Calculated properties

CuGaNi<sub>2</sub> (space group Fm-3m, #225) by DFT-r2SCAN -> bare plasma frequency ω<sub>pl</sub> 6.25 eV, rms electron group velocity at E<sub>F</sub> 5.32 ×10⁵ m/s, resistivity–mean free path product (ρλ) 7.18 ×10⁻¹⁶ Ω m²
Fe<sub>3</sub>IrY<sub>2</sub> (space group P6<sub>3</sub>/mmc, #194) by DFT-r2SCAN -> bare plasma frequency ω<sub>pl</sub> 2.43 eV, rms electron group velocity at E<sub>F</sub> 2.72 ×10⁵ m/s, resistivity–mean free path product (ρλ) 27.1 ×10⁻¹⁶ Ω m², plasma frequency along the direction where it is lowest 2.02 eV, plasma frequency along the direction where it is highest 3.09 eV, ρλ product along the best axis 18.6 ×10⁻¹⁶ Ω m²
NNb<sub>6</sub>Zn<sub>6</sub> (space group Fd-3m, #227) by DFT-r2SCAN -> bare plasma frequency ω<sub>pl</sub> 2.28 eV, rms electron group velocity at E<sub>F</sub> 2.98 ×10⁵ m/s, resistivity–mean free path product (ρλ) 29.0 ×10⁻¹⁶ Ω m²
AlCrRuV (space group F-43m, #216) by DFT-r2SCAN -> bare plasma frequency ω<sub>pl</sub> 3.29 eV, rms electron group velocity at E<sub>F</sub> 3.08 ×10⁵ m/s, resistivity–mean free path product (ρλ) 15.7 ×10⁻¹⁶ Ω m², current spin polarization -100 %
Np<sub>2</sub>PtRbS<sub>4</sub> (space group Cmcm, #63) by DFT-r2SCAN -> bare plasma frequency ω<sub>pl</sub> 1.17 eV, rms electron group velocity at E<sub>F</sub> 2.00 ×10⁵ m/s, resistivity–mean free path product (ρλ) 78.5 ×10⁻¹⁶ Ω m², plasma frequency along the direction where it is lowest 0.23 eV, plasma frequency along the direction where it is highest 1.65 eV, ρλ product along the best axis 44.7 ×10⁻¹⁶ Ω m²
Hf6AuSn2 (space group P-62m) by DFT-r2SCAN -> bare plasma frequency ω<sub>pl</sub> 3.66 eV, rms electron group velocity at E<sub>F</sub> 4.28 ×10⁵ m/s, resistivity–mean free path product (ρλ) 16.0 ×10⁻¹⁶ Ω m², plasma frequency along the direction where it is lowest 1.76 eV, plasma frequency along the direction where it is highest 5.83 eV, ρλ product along the best axis 6.44 ×10⁻¹⁶ Ω m²
Co<sub>3</sub>Ni<sub>4</sub>V (space group I4/mmm, #139) by DFT-r2SCAN -> bare plasma frequency ω<sub>pl</sub> 3.95 eV, rms electron group velocity at E<sub>F</sub> 3.06 ×10⁵ m/s, resistivity–mean free path product (ρλ) 10.8 ×10⁻¹⁶ Ω m², plasma frequency along the direction where it is lowest 2.96 eV, plasma frequency along the direction where it is highest 4.36 eV, ρλ product along the best axis 8.98 ×10⁻¹⁶ Ω m²
Ca<sub>2</sub>MgO<sub>6</sub>Ru (space group P2<sub>1</sub>/c, #14) by DFT-r2SCAN -> bare plasma frequency ω<sub>pl</sub> 0.99 eV, rms electron group velocity at E<sub>F</sub> 0.98 ×10⁵ m/s, resistivity–mean free path product (ρλ) 55.8 ×10⁻¹⁶ Ω m², plasma frequency along the direction where it is lowest 0.88 eV, plasma frequency along the direction where it is highest 1.10 eV, ρλ product along the best axis 48.0 ×10⁻¹⁶ Ω m²